Computed values

At the optB88-vdW//rev-vdW-DF2 level, Rh(EtCp)(cod) adsorbed on Rh(211) precovered with 1.1 (EtCp) per nm² (1.78 nm² cell, cod: 1,5-cyclooctadiene) (remark: the same calculation in rev-vdW-DF2 missed its lab check on clean surfaces; an adsorbate's ring lies on the surface, and has nearly left its metal) shows an adsorption energy E_ads (negative = bound) of -2.81 eV.
At the rev-vdW-DF2 level, Hdmap adsorbed on Al/Cu-terminated θ-CuAl2(101) (Hdmap: 1-dimethylamino-2-propanol) (remark: this method missed its lab check) shows an adsorption energy E_ads (negative = bound) of -1.43 eV and a reaction energy of formation from gaseous CH₄, H₂O, NH₃ and H₂ of 3.08 eV.
At the r²SCAN+rVV10//rev-vdW-DF2 level, O₂ adsorbed on the (0001) surface of ruthenium precovered with 1.3 cod per nm² (1.59 nm² cell, cod: 1,5-cyclooctadiene) (remark: the same calculation in rev-vdW-DF2 missed its lab check on clean surfaces; an adsorbed state may be short-lived; it may split as it lands) shows an adsorption energy E_ads (negative = bound) of -2.14 eV.
According to optB88-vdW//rev-vdW-DF2, O₃ adsorbed on the Ir(111) surface with 1.2 preadsorbed EtCp ligands per nm² (surface cell area 1.61 nm²) (remark: the same calculation in rev-vdW-DF2 missed its lab check on clean surfaces; an adsorbed state may be short-lived; it may split as it lands) has an adsorption energy E_ads (negative = bound) of -3.08 eV.
At the ωB97M-V//r²SCAN+rVV10 level, InMe3 adsorbed on Si(111), with one OH on each top Si atom (coverage 0.87 per nm², intact) (remark: not checked against measurements; an idealized termination; at best metastable, as a reacted form is lower in r2SCAN+rVV10) shows an adsorption energy (negative if bound) of -0.81 eV.